r2SCAN on HSE06 geometries gives a nickel-on-zirconium substitution in monoclinic ZrO2 (P21/c, #14) (charge +2, spin 1, about C1 symmetry) (remark: a lower, rearranged state exists) a net spin on all the Ni atoms of -0.01 electrons, a net spin on all the O atoms of 2.07 electrons and a net spin on all the Zr atoms of -0.06 electrons.